compound; space group; system; method; remark; formation energy [eV]
trigonal Ga4Te2SeS; P3m1, trigonal; neutral vacant Ga site (site 4 of 4), 32-atom supercell, referenced to the pure elements; r2SCAN+rVV10; doubtful: it includes the strain energy of another functional's geometry; 2.16